{"compound": "ordered P2Te1.5Se1.5", "space_group": "Cm", "method": "HSE06 hybrid DFT", "theoretical band-gap energy [eV]": 0.70}